First-principles data

MgGa3 in No. 194, Al_Mg, 1 out of 6 | r²SCAN (remark: doubtful) | substitution energy 0.8 eV
In3GaTe2Se2 in No. 156, Cl_Se (next to 3 Ga), 1 out of 8 | PBE+D3(BJ) | substitution energy 0.1 eV
beta-Co, Zn_Co, 1 out of 27 | GGA-PBEsol | substitution energy -0.1 eV
Mg3Sc in No. 221, Cd_Mg, 1 out of 24 | PET-OMAD-S (machine-learned potential) | substitution energy -0.4 eV
Cu4OSe in No. 215, Br_Se, 1 out of 4 | PET-OMAD-S (machine-learned potential) | substitution energy 1.3 eV
SiSn in No. 156, Bi_Sn (next to 4 Sn), 1 out of 12 | GGA-PBE | substitution energy 0.5 eV
defect chalcopyrite HgGa2Se4 in I-4, S substituting for Se, 1 in 20 | PET-OMat-S (machine-learned potential) | substitution energy -0.1 eV
zinc-blende AlP in F-43m, Pb substituting for Al, 1 in 16 | r²SCAN (remark: doubtful: it includes the strain energy of another functional's geometry) | substitution energy 2.9 eV